Calculated properties

AuAg [No. 164] by PBEsol+D3(BJ) -> density of states within about 0.2 eV of the Fermi level 0.291 states/eV per atom, mean Fermi velocity 12.54 10⁵ m/s
Sc4SiPS2, film, in (100) orientation,, about 10 Å thick, with In for the outermost Sc by hybrid DFT (HSE06) (remark: doubtful) -> density of states within about 0.2 eV of the Fermi level 0.157 states/eV per atom
Zr2Ta3Si4 [No. 14], (010) face, 3.4 Å film by DFT (r2SCAN) -> density of states within about 0.2 eV of the Fermi level 0.736 states/eV per atom
FeCo4Pt5 [Pmmm] by DFT (PBEsol) -> density of states within about 0.2 eV of the Fermi level 1.057 states/eV per atom, spin polarisation near the Fermi level -60.92 %, shear modulus (Hill average) 120.5 GPa, Young's modulus (Hill average) 310.7 GPa, largest spin moment on one atom 2.948 μB, Poisson's ratio (Hill average) 0.290